| Crystal | Space group | Case | Method | Remark | Result |
|---|---|---|---|---|---|
| c-Si | - | O_i–Li_i center, charge +1, Cs symmetry, local vibrational mode: the 2nd highest of 4 | HSE06 at r²SCAN's lattice | - | harmonic wavenumber (64-site cell, one k-point) 607 cm-1 |
| surface-hydroxylated α-Al2O3(0001) with bridge-bonded OH at an areal density of 15.3 nm⁻² | - | band of the bend of OH bonded to two Al (mixed with the bend of OH bonded to two Al and Hf; the 3rd highest in wavenumber of 4 such; 5 modes per cell) at the reacting site after the step O-H* + O-HfCl3* → (O)2HfCl2* + HCl (earlier: HfCl4 binds at O-H and loses Cl as HCl), 1.4 nm² cell | r²SCAN+rVV10 | such values missed their lab check in r2SCAN+rVV10; the product may have lower forms; less sure, as it couples to atoms that were held | harmonic wavenumber (intensity-weighted mean) 828 cm-1 |
| hydroxylated monoclinic HfO2(-111), with 2.3 terminal OH and 2.3 bridging OH per nm² | - | gain peak (mostly the antisymmetric C-F stretch of CF bonded to C and two F; the lower in wavenumber of 2 such) in the infrared difference spectrum (after less before, reacting groups only, field normal to the surface, 20 cm-1 line width) of the step OH* + CF3COOH → O2CCF3* + H2O, 1.3 nm² cell | r²SCAN+rVV10 | such values missed their lab check in r2SCAN+rVV10; the product may have lower forms | harmonic wavenumber 1133 cm-1 |
| (0001) surface of β-Si3N4 bearing 6.0 NH2 and 6.0 NH per square nanometer | - | band of the wag of NH2 bonded to Mo and Si (mixed with the twist of NH2 bonded to Mo and Si; one mode per cell) at the reacting site after the step Mo(CO)6 → Mo(CO)5* + CO, 1.5 nm² cell | PBEsol | such values missed their lab check in r2SCAN+rVV10; the product may have lower forms | harmonic wavenumber 985 cm-1 |
| (101)-oriented alpha-cristobalite SiO2 with 4.9 Q3 Si-OH surface sites per nm² | - | band of the bend of OH bonded to Si (the lower in wavenumber of 2 such; one mode per cell) at the reacting site before the step O-Hf(C5H5)(NMe2)2* → O-HfH(C5H5)(NMe2)* + MeN=CH2 (earlier: HfCp(NMe2)3 binds at O-H and loses NMe2 as HNMe2), 1.6 nm² cell | r²SCAN+rVV10 | such values missed their lab check in r2SCAN+rVV10 | harmonic wavenumber 1032 cm-1; harmonic wavenumber with D in place of H 786 cm-1 |
| monoclinic ZrO2 | P21/c | Hf on Zr's site next to interstitial H, charge +1, C1 symmetry, local vibrational mode: the 2nd highest of 2, a bend or wag of H across its bond to O | PBEsol at r²SCAN's lattice | - | harmonic wavenumber 908 cm-1 |
| 4H-SiC(0001) slab with one H adsorbed on every first-layer Si atom | - | band of the Si-H stretch of SiH bonded to three C (the lower in wavenumber of 2 such; 2 modes per cell) at the reacting site after the step Si-H* + HfCl4 → Si-HfCl3* + HCl, 1.0 nm² cell | rev-vdW-DF2 | the product may have lower forms | harmonic wavenumber (intensity-weighted mean) 1933 cm-1 |
| GaN(0001), with OH on three in four of the top Ga atoms and H2O on the rest | - | band of the torsion of OH bonded to Ga (the 4th highest in wavenumber of 4 such; one mode per cell), 1.0 nm² cell | r²SCAN+rVV10 | the slab has an unscreened polarization field | harmonic wavenumber 404 cm-1; harmonic wavenumber with D in place of H 312 cm-1 |
| clean Ru(0001) surface | - | band of the rock of CH3 bonded to N (mixed with the antisymmetric deformation of CH3 bonded to N; the highest in wavenumber of 4 such; 4 modes per cell) at the reacting site after the step Hf(NMe2)4 → Hf(NMe2)3* + NMe2*, 1.0 nm² cell | PBEsol | such values missed their lab check in r2SCAN+rVV10; the product may have lower forms | harmonic wavenumber (intensity-weighted mean) 1218 cm-1 |
| gaseous AsHBr2 | - | name: dibromoarsine | ωB97X-D3(BJ) | - | harmonic wavenumber (mode 1 of 6 in ascending order) 106 cm-1; harmonic wavenumber (mode 2 of 6 in ascending order) 313 cm-1; harmonic wavenumber (mode 3 of 6 in ascending order) 314 cm-1; harmonic wavenumber (mode 4 of 6 in ascending order) 737 cm-1; harmonic wavenumber (mode 5 of 6 in ascending order) 777 cm-1; harmonic wavenumber (mode 6 of 6 in ascending order) 2252 cm-1 |
| otherwise H-covered Ge(001)-2×1, with its top layer of Si | - | band of the scissor of SiH2 bonded to two Ge (one mode per cell) at the reacting site before the step Cl* + H* → HCl(g) (with both atoms from the first of two neighbouring top atoms that aren't dimerised (SiH-Cl and SiH-H); each site atom also has an outer H), 2.6 nm² cell | PBEsol | - | harmonic wavenumber 849 cm-1 |